Computed values

rev-vdW-DF2 predicts that an ordered monolayer of the phosphonic acid C12H27O3P (R-PO(OH)2 → RPO3H* + ½ H2, R = dodecyl) on pristine (0001) facet of Co (molecules packed at 3.17 per nm², 1 to a cell) (remark: not checked against measurements) has a reaction energy per molecule (from the uncoated surface and the gas, negative if favourable) of -2.58 eV, a reaction energy per area (from the uncoated surface and the gas, negative if favourable) of -8.2 eV/nm² and a work function of the uncoated surface of 5.22 eV.